Simulation summary

- Al migration along the fcc Rh Σ11 (113)[1-10] symmetric tilt GB: r2SCAN meta-GGA (remark: this method missed its lab check) segregation energy from its most stable site in bulk Rh (negative if bound) -0.10 eV